Computed values

adsorbed AlBr(CH3CH(CH2)CH3)2 on the aluminum-terminated (110) surface of Al3Ti; r2SCAN+rVV10//rev-vdW-DF2 (remark: the same calculation in rev-vdW-DF2 missed its lab check; some starts fell apart, so it may be short-lived); adsorption energy (negative if bound) -1.53 eV; formation energy (against Al(s), HBr(g), CH4(g) and H2(g)) 3.07 eV
hydroxylated h-La2O3(0001) with 10.0 OH/nm², reaction OH* + MeSO3H → O3SMe* + H2O (surface group's replacement), 1.20 nm² slab cell; HSE06-D3(BJ)//r2SCAN+rVV10 (remark: not checked against measurements; the product isn't quite the equation's); reaction energy (from the separated reactants to the separated products) -1.85 eV; reaction energy (from the separated reactants to the adsorbed products, before desorption) -2.03 eV; desorption energy of the gaseous product 0.18 eV
Pt5/Cu(111), without surface reaction; RPBE (remark: the same calculation in r2SCAN+rVV10 missed its lab check; a larger cell may hold a lower, longer shape); energy of the heaped or upright form less the flat-lying form 0.87 eV
2H-WSe2 (P63/mmc), Ni on W's site; hybrid DFT (HSE06) (remark: less sure for a partly filled d or f shell; this method missed its lab check); transition level above valence band (0/-1) 0.68 eV; transition level below conduction band (0/-1) 0.84 eV
Cu2O(100) with 5.6 bridging OH per nm² (a model of copper's native oxide), reaction AlMe2(OiPr) → AlMe(OiPr)* + Me* (AlMe2(OiPr) = isopropoxodimethylaluminium), 1.43 nm² cell, gas at 10 Pa; transition-state theory on r2SCAN+rVV10 (remark: this method missed its lab check on sticking probabilities; includes a rearrangement of the surface; the product can fall back, so it assumes a further step that takes 1 s; with estimated vibrations); log10 of the net rate per site in s⁻¹, ignoring competing reactions (150 °C) -1.6; log10 of the net rate per site in s⁻¹, ignoring competing reactions (250 °C) -1.2; log10 of the net rate per site in s⁻¹, ignoring competing reactions (350 °C) -2.1; log10 of the net rate per site in s⁻¹, ignoring competing reactions (450 °C) -3.9
clean wurtzite ZnO(10-10) surface, reaction ZnCl2(en)* + 2 H* (on O) → Zn vacancy holding 2 H + ZnCl2(en)(g) (en = ethylenediamine) at a top Zn atom (originally bonded to 3 O), lateral cell area of 1.34 nm²; r2SCAN+rVV10 (remark: not checked against measurements; a state may be metastable); desorption energy of the etch product 3.41 eV
two-atom system of uncharged Na and Rh in free space, collision: head-on, energy: CM frame, electronic state: lowest found; scalar-relativistic LDA (remark: not checked against measurements); distance of closest approach (at 1000 eV) 0.4938 Å; distance of closest approach (at 3000 eV) 0.326 Å
the reaction BF* + H* → HF* + B* on Rh(111); optB88-vdW//rev-vdW-DF2 (remark: the same calculation in rev-vdW-DF2 missed its lab check); activation barrier from the separately adsorbed reactants 2.47 eV
Al2O3 on Si3N4 (both amorphous), N atom (bonded to 3 Si at 1.65 to 1.71 Å; 4.5 Å into the amorphous Si3N4 from the interface) in a stack; hybrid DFT (HSE06) (remark: one small model of the interface); intrinsic-atomic-orbital (IAO) charge of N (ground state) -1.17 e
Al_5 cluster on the bare buckled-dimer Ge(100) surface in its p(2×2) cell, most favorable adsorption geometry found, cluster unreacted with the surface; r2SCAN+rVV10 (remark: this method missed its lab check; an atom lies within the surface; a much lower form may have been missed; rests on an intact structure that is metastable against reacting with the surface; the flat form isn't level); energy to detach one atom as an isolated adatom 0.87 eV
amorphous Ga2O3, hydroxyl's O at an O vacancy holding two H (charge +2); LAK ΔSCF on r2SCAN geometries (remark: a learned potential made the glass; without the cell's charged background, about 0.2 eV higher per unit of positive charge); core-level O 1s binding-energy shift (relative to its element's mean in the defect-free film, mean over 4 sites) 1.40 eV; core-level O 1s binding-energy shift (relative to its element's mean in the defect-free film, lowest of 4 sites) 1.18 eV; core-level O 1s binding-energy shift (relative to its element's mean in the defect-free film, highest of 4 sites) 1.73 eV
a-In–Ga–Zn–O with cation ratio In:Ga:Zn = 1:4:1, Ga atom (bonded to 4 O at 1.84 to 1.90 Å), undefected host, quenched structure no. 1; HSE06 on r2SCAN geometries (remark: such values missed their lab check; a learned potential made the glass; the sign means little, as η is near 1); quadrupole coupling C_Q of ⁷¹Ga -16.2 MHz